DFT results

## gas-phase reaction ReI(CO)5 → Re(CO)5 + I
PBE0-D3(BJ) results
interatomic distance from rhenium to the iodine atom of the leaving ligand in the reactant: 2.801 Å
total Wiberg-Mayer bond index to the leaving ligand: 0.42
relaxed bond stiffness (inverse compliance) of the bond being cleaved: 137 N/m
q_Bader(leaving ligand) in the reactant: -0.44 e
electronic bond dissociation energy without fragment relaxation: 289 kJ/mol

## the gas-phase reaction ReI5 → ReI4 + I
PBE0-D3(BJ) results
interatomic distance from rhenium to the iodine atom of the leaving ligand in the reactant: 2.653 Å
total Wiberg-Mayer bond index to the leaving ligand: 0.85
relaxed bond stiffness (inverse compliance) of the bond being cleaved: 130 N/m
q_Bader(leaving ligand) in the reactant: -0.29 e
electronic bond dissociation energy without fragment relaxation: 239 kJ/mol